Computed values

Within DFT-r2SCAN, tetragonal Ti4BBi2 in I4/mcm is found to have a formation energy of -0.42 eV/atom.